First-principles data

Formula	System	Theory	Remark	Apparent activation energy relative to the separated reactants [eV]	Barrier height measured from the adsorbed state [eV]	ΔE$_{TS}$ = E$_{TS}$(with inhibitor) − E$_{TS}$(without inhibitor), best site on each surface [eV]	ΔE$_{rxn}$ (separated reactants → adsorbed products) [eV]	ΔE$_{rxn}$ (separated reactants → separated products) [eV]
a-SiO$_2$ (4.1 OH/nm²)	reaction O-H* + HfCp2Me2 → O-Hf(C5H5)2Me* + CH4 (HfCp2Me2 = bis(cyclopentadienyl)dimethylhafnium) at a full inhibitor layer of (dimethylamino)trimethylsilane (bound by SiMe3(NMe2) + H* → SiC3H9* + C2H7N; 2.8 per nm²), less one molecule per cell,, 1.45 nm² supercell	rev-vdW-DF2//r2SCAN+rVV10	not checked against measurements; one patch of a glass that a learned potential made; the slab has a lower form	0.40	1.10	1.12	-1.52	-1.47